Simulation summary

MACE-MPA-0 (machine-learned potential) run on TaNbSi (space group P3m1) (remark: without LO-TO splitting) finished: highest phonon wavenumber at q = 0 (without LO–TO splitting) = 304 1/cm